{"formula": "aluminum antimonate", "sg": "I41md", "xc": "DFT (r2SCAN)", "formation enthalpy [eV atom⁻¹]": -2.31}